compound & space group & case & method & remark & result \\
\hline
ceria (CeO2) & Fm-3m & interstitial Ti & HSE & - & Ti–O nearest-neighbour bond length for charge +4 1.85 Å; Ti–O nearest-neighbour bond length for charge +2 2.23 Å; Ti–O nearest-neighbour bond length for charge +1 2.17 Å; Ti–O nearest-neighbour bond length for charge 0 2.17 Å \\
clean Co(0001) & - & C atom (bonded to 3 H and N; one of 2 alike) of intact adsorbed 1,3-dimethylimidazol-2-ylidene, surface concentration Γ = 1.19 nm⁻² & r²SCAN ΔSCF on r²SCAN+rVV10 geometries & its lab check passed, but had no case like this; the hole is probably overscreened in this small cell & C 1s binding energy (referenced to the Fermi level, calibrated to one measured line) 285.98 eV \\
Ti$_2$AlC & No. 194 & F$_{\mathrm{i}}$ diffusion, 3D migration, highest saddle point, F with 6 Ti neighbours, host C atoms relaxed off-site & r²SCAN & - & partial charge on fluorine from Bader analysis -0.89 e; volume of the F atom's Bader basin 9.3 Å^3 \\
shorted capacitor of wurtzite Al0.67Sc0.33N (0001) on Pt(111) and under Zr-ended ZrN(111) & - & 8 cation planes thick, ordered alloy with zigzag chains of the rarer cation, fcc Pt and rock-salt ZrN strained to fit the film, abrupt single-domain model, polarized toward the top interface, planes counted from the interface that the polarization points away from & r²SCAN+rVV10 & not checked against measurements & out-of-plane polar cation–anion displacement in cation layer 1 0.39 Å; out-of-plane polar cation–anion displacement in cation layer 2 0.46 Å; out-of-plane polar cation–anion displacement in cation layer 3 0.46 Å; out-of-plane polar cation–anion displacement in cation layer 4 0.46 Å; out-of-plane polar cation–anion displacement in cation layer 5 0.46 Å; out-of-plane polar cation–anion displacement in cation layer 6 0.46 Å \\
amorphous In-Zn-O with In:Zn = 2:1 & - & O atom (bonded to 2 In and 2 Zn at 1.98 to 2.27 Å), no defects, quench #4 & r²SCAN & such values missed their lab check; a learned potential made the glass; the sign means little, as η is near 1 & ¹⁷O quadrupole coupling constant (C_Q) -2.60 MHz; η (EFG) 0.97 \\
ZB GaAs & - & As antisite on the Ga site complexed with B substituting for Ga, q = +2, point group Cs & RPBE at r²SCAN's lattice & - & mean B–As distance over 4 neighbors of the defect B atom in a 64-site cell with one k-point 2.160 Å \\
reaction Ni(acac)2* → Ni(acac)* + acac* on Al/Ni-terminated NiAl(110) precovered with 1.8 CH3CH(CH2)CH3 per nm² & - & 1.64 nm² cell, acac: acetylacetonate & RPBE//rev-vdW-DF2 & the barrier may be far too high, as the top wasn't joined to the reactant; no saddle, as the path falls straight to the products; the reactant is unbound in this method, so this means little & energy of the highest point on the proposed path relative to the adsorbed reactant 0.71 eV \\
4H-SiC & P63mc & B on C's site next to vanadium (V, which isn't a vacancy) on Si's site, 4H polytype, charge -1, spin 1/2, on the quasi-cubic site of C and the quasi-cubic site of Si, about Cs symmetry, nucleus: Si with 4 C at 1.86 to 1.89 Å, 3.11 Å from the atom with the most spin, mean of 2 alike & HSE & a mean over unlike nuclei or directions; sensitive to the k-mesh; the isotropic part lacks core polarization & smallest-magnitude principal value of the ²⁹Si hyperfine tensor -29.1 MHz; ²⁹Si principal hyperfine coupling constant (intermediate in magnitude) -29.4 MHz; silicon-29 hyperfine interaction along the principal axis of strongest coupling -33.8 MHz \\
AlN(0001) with 75% of the surface Al atoms terminated by NH$_2$ and 25% by NH$_3$, after adsorption of 6.0 HCl/nm² & - & removal of one surface atom as AlCl3(g), 1.00 nm² surface cell & rev-vdW-DF2//r²SCAN+rVV10 & not checked against measurements; an upper bound; the polar slab has an unscreened field & energy of removal at the most favourable site found, using surface ligands where any are needed 6.60 eV \\
amorphous In-Ga-O with In:Ga = 1:5 & - & O atom (bonded to 1 In and 2 Ga at 1.87 to 2.09 Å), no defects, quench #5 & HSE06 on r²SCAN geometries & such values missed their lab check; a learned potential made the glass & ¹⁷O quadrupole coupling constant (C_Q) 4.86 MHz \\
V2AlC & P63/mmc & Zr migration by the vacancy mechanism, on Al's site, paired with a vacancy of Al & RPBE on r²SCAN geometries & not checked against measurements; an upper bound; activation energies built on it missed their lab check & in-plane migration barrier, (001) plane 0.81 eV; energy of the highest solute–vacancy exchange transition state above the lowest-energy solute–vacancy pair 0.72 eV \\
Si–Si backbond rupture by NH$_2$O⁻ in an aqueous medium at a Si(100) site modeled as SiH(OH)-Si on an edge of a Si10 cage with H termination & - & 3 added explicit waters, c(etchant) = 1 mol/L, along the associative path & PBE0-D3(BJ)/SMD//B3LYP-D4 & this method missed its lab check & Gibbs free energy barrier at 25 °C (largest rise from the reactants or any preceding minimum) 43.8 kJ/mol; log10 of the reaction rate per bond in 1/s from the Eyring equation at 25 °C with 1 M etchant 5.1 \\
monoclinic HfO2 & P21/c & N on O's site next to Zr on Hf's site, charge 0, spin 1/2, on the O site with 3 Hf at a mean 2.08 Å, about C1 symmetry, nucleus: Hf with 6 O at 2.04 to 2.23 Å and 1 N at 2.10 Å, 2.1 Å from the atom with the most spin & PBEsol on HSE06 geometries & this charge is never the stable one; the isotropic part lacks core polarization & Hf-177 isotropic HFCC -20.5 MHz; dipolar ¹⁷⁷Hf hyperfine coupling constant T (A∥ = a$_{iso}$ + 2T) -0.65 MHz \\
clean Ni(111) & - & ordered monolayer of the phosphonic acid C10H6F17O3P (R-PO(OH)2 → RPO3H* + ½ H2, R = 1H,1H,2H,2H-perfluorodecyl) & r²SCAN+rVV10 on rev-vdW-DF2 geometries & not checked against measurements; a small difference, which magnifies errors & ΔE$_{rxn}$ per additional molecule for a coverage change from 2.40 to 2.75 nm⁻² (exothermic if negative) -0.9 eV; ΔE$_{rxn}$ per additional molecule for a coverage change from 2.75 to 3.21 nm⁻² (exothermic if negative) -4.7 eV \\
amorphous InGaZnO$_4$ generated with a cooling rate of 3 K/ps & - & O atom (bonded to 2 In and 2 Zn; 2.86 Å from the defect) at an O vacancy with one H 2.1 Å away (charge -1; as H on metal; the missing O was bonded to 2 In, 1 Ga and 1 Zn; the metals nearest to the vacant site are In at 1.3 Å, In at 2.1 Å, Ga at 2.3 Å, Zn at 2.7 Å and Ga at 3.4 Å) & r²SCAN & such values missed their lab check; a learned potential made the glass; metals trap two of the electrons, and in HSE06 such forms are almost never as stable as charge +1 & ¹⁷O quadrupole coupling constant (C_Q) 3.12 MHz; η (EFG) 0.33 \\
HCOOH* dissociation to HCOO* + H* on I/Mo(110) with 5.3 I atoms/nm² & - & surface cell area 1.12 nm² & harmonic transition-state theory on RPBE//rev-vdW-DF2 & the layer rearranges into a higher form than its reference, and a lower one may exist; any barrier to entering the layer is left out & log10 of the reactive sticking probability at 300 °C, assuming no blocking by the layer -9.4 \\
amorphous Ga-Zn oxide (Ga:Zn = 2:1) & - & O atom (bonded to 3 Ga at 1.81 to 1.92 Å), defect-free, quenched sample 7 & r²SCAN & such values missed their lab check; a learned potential made the glass & ¹⁷O quadrupole coupling constant (C_Q) 5.30 MHz; η (EFG) 0.11 \\
hydroxylated β-Ga2O3(010), with 5.8 terminal OH and 5.8 bridging OH per nm² & - & C atom (in C4H10GaO; bonded to 3 H and C; one of 2 alike) of the adsorbed product of the step O-GaEt2* + N2O → O-GaEt(OEt)* + N2 (earlier: GaEt3 binds at O-H and loses Et as C2H6), coverage 0.73 per nm² & PBEsol ΔSCF on r²SCAN+rVV10 geometries & its lab check passed, but had no case like this; the product may have lower forms & C 1s BE (vs. E$_{vac}$ of the adsorbate-free surface, one-point calibration to experiment) 290.01 eV \\
face-centered cubic Au & - & Vac$_{\mathrm{Au}}$-mediated Mo$_{\mathrm{Au}}$ diffusion, path: the lowest for long-range travel & RPBE & - & migration barrier 1.21 eV \\
reaction Al(CH$_3$)$_2$Cl* → Al(CH$_3$)$_2$* + Cl* on Al-terminated RuAl(100) precovered with 5.6 Cl per nm² & - & surface cell area 1.07 nm² & harmonic transition-state theory on optB88-vdW//rev-vdW-DF2 & the same calculation in rev-vdW-DF2 missed its lab check on clean surfaces' barriers; the search may have missed a lower arrangement of the layer; any barrier to entering the layer is left out; only an estimate, as no saddle converged; may be too fast, as any rise to the separated fragments isn't counted & log10 of the reactive sticking probability at 300 °C, assuming no blocking by the layer -1.6 \\
amorphous 3:2:1 indium-gallium-zinc oxide & - & O atom (bonded to 3 In; 3.63 Å from the defect) at interstitial H (charge -1; as H on metal; nearest metals In at 1.8 Å, In at 1.9 Å, In at 2.7 Å, In at 3.0 Å and Zn at 3.2 Å) & HSE06 on r²SCAN geometries & such values missed their lab check; a learned potential made the glass; usually not the lowest form at this charge & ¹⁷O quadrupole coupling constant (C_Q) 5.73 MHz \\
Ti & P63/mmc & Cl migration by the interstitial mechanism, at the highest saddle for diffusion within the (001) plane, Cl next to 6 Ti, host Ti displaced off the lattice sites & r²SCAN & - & vibrational quantum of Cl for the lower of two modes orthogonal to the reaction coordinate (rigid host) 30 meV; upper local-mode energy ħω_⊥ of chlorine transverse to the path (frozen host) 53 meV \\
the aqueous cleavage of the Si-C bond of SiF3-CH=CH2 (a cluster model of a low-k film, as made or after a plasma) by water & - & 3 further explicit waters, in pure water, associative path & PBE0-D3(BJ)/SMD//B3LYP-D4 & this method missed its lab check & relative Gibbs energy of the pre-reactive complex (25 °C, separated reactants as zero) 31.1 kJ/mol; G$_{rel}$ of the 1st TS (forming Si–O bond, 25 °C, zero at separated reactants) 34.5 kJ/mol; Gibbs free energy at 25 °C of adduct intermediate Int1 referenced to the infinitely separated reactants 22.1 kJ/mol; G$_{rel}$ of the 2nd TS (H transfer, 25 °C, reference: reactants at infinite separation) 20.2 kJ/mol; ΔG(separated reactants → adduct Int2) at 25 °C 19.5 kJ/mol; Gibbs energy of the third transition state relative to the separated reactants (Si-O forms, Si-C breaks and 2 H transfers, 25 °C) 109.2 kJ/mol \\
the aqueous reaction HOCl + SiH(OH)(SiH3)2 → HCl + Si(OH)2(SiH3)2 & - & undissociated molecules at 1 mol/L in pure water, no explicit solvent & DLPNO-CCSD(T)/CBS//B3LYP-D4 plus ωB97M-V/SMD solvation & checked against only a few measurements & Gibbs free energy of reaction at 25 °C -351.2 kJ/mol \\
near-interfacial V_O (F added) in HfO$_2$/Si(001) & - & 1.1 Å inside the amorphous HfO$_2$ layer from interface 1, the top (001) Si face & HSE & one site in one model; not checked against measurements & binding energy E$_b$ with respect to a free F atom (E$_F$ at the Si VBM, E$_b$ > 0 if bound) 6.03 eV; energy required to remove F as a free atom with E$_F$ at the center of the Si bandgap 5.47 eV \\
near-interfacial V_Si center in a Si$_4$O$_5$N$_2$-on-Si(001) stack & - & 7.7 Å from interface 1 into the Si, bonded to 4 Si atoms & HISS & one site in one model; a nearby site is lower; a lower state of another sort isn't counted; a broken-symmetry spin state; the same calculation in HSE06 missed its lab check & (+1/0) charge transition level above the Si VBM 0.19 eV \\
monoclinic ZrO$_2$ & - & La substituting for Zr, total magnetic moment 2 μB for q = +1 and 1 μB for q = 0 & HSE06 + one-dimensional multiphonon theory & the same atoms are lower as another defect; the host also self-traps holes; from an extrapolated curve; such values missed their lab check badly, and real capture can be far faster & σ$_p$ (direct multiphonon, 300 K, q = 0) 1e-15 cm²; σ$_p$ (direct multiphonon, 150 K, q = 0) 2.4e-16 cm²; σ$_p$ (direct multiphonon, 450 K, q = 0) 2.3e-15 cm²; hole capture coefficient C$_p$ at 300 K by direct multiphonon capture, initial charge state 0 6.5e-09 cm³/s; E$_a$(σ$_p$) near 300 K, q = 0 before capture 0.06 eV \\
clean β-Si$_3$N$_4$ (0001) surface after reconstruction & - & one impact of a neutral 25 eV Ne atom, at normal incidence, lateral offsets 1.78 Å from N (0.8 Å down from the top) and 0.46 Å from Si (1.9 Å down from the top), surface at 0 K, at F$_{max}$ on the projectile & r²SCAN+rVV10 on r²SCAN geometries & not checked against measurements; one trajectory, not a mean & potential energy U, with U = 0 for the slab at rest and the projectile infinitely far away 15.09 eV \\
Si-doped tetragonal Hf$_{0.75}$Zr$_{0.25}$O$_2$ (P42/nmc) with 3.12% of the cation sites substituted & - & zero stress, one Hf$_{23}$Zr$_8$SiO$_{64}$ special quasirandom structure (SQS) & r²SCAN+rVV10 & the tetragonal cell is distorted, and is tetragonal only on average; the atoms moved further after the cell was relaxed, which leaves some stress & theoretical density 9.247 g/cc; effective polar phonon frequency 220 cm-1 \\
α-cristobalite SiO$_2$(101) with a single-silanol density of 4.9 nm⁻² & - & band of the bend of OH bonded to Si (mixed with the Si-O stretch of OH bonded to Si; motion of the slab's own bonds; the lower in wavenumber of 2 such; 2 modes per cell) at the reacting site after the step Hf-O-H* + HfCl4 → Hf-O-HfCl3* + HCl (earlier: HfCl4 binds at O-H and loses Cl as HCl, then H2O replaces the grafted group's Cl with OH, releasing HCl (three times)), cell area 1.6 nm² & GGA-PBEsol & such values missed their lab check in r2SCAN+rVV10; the product may have lower forms & intensity-weighted band center in the harmonic approximation 860 cm-1 \\
Pd diffusion within the Σ5 symmetric tilt grain boundary with (310) boundary plane and [001] tilt axis in fcc Cu & - & - & RPBE & the same calculation in r2SCAN missed its lab check & activation energy for diffusion along [001] (including any defect formation energy) 1.20 eV; activation energy for diffusion along [1-30] (including any defect formation energy) 1.29 eV; minimum activation energy over directions, referenced to bulk diffusion -0.62 eV; E$_a$,gb(min) − E$_a$,bulk + ΔE$_{seg}$ -0.96 eV \\
amorphous In-Zn-O with In:Zn = 1:1 & - & Zn atom (bonded to 4 O; 3.33 Å from the defect) at an O vacancy holding two H (charge +2; as one H on metal and a hydroxyl; the missing O was bonded to 3 In and 1 Zn; nearest metals Zn at 1.8 Å, In at 2.2 Å, In at 2.3 Å, In at 2.8 Å and In at 3.0 Å) & r²SCAN & such values missed their lab check; a learned potential made the glass; the sign means little, as η is near 1 & electric quadrupole interaction constant C_Q(⁶⁷Zn) -17.0 MHz; η (EFG) 0.99 \\